1. rhombohedral ordered In₀.₆Ga₀.₄P [#160], -3% biaxial strain in the (0001) plane: DFT-LDA mh* (harmonic average over directions) 0.164 m_e, E_strain 21.39 meV/atom, mean biaxial stress (tension positive) -5.218 GPa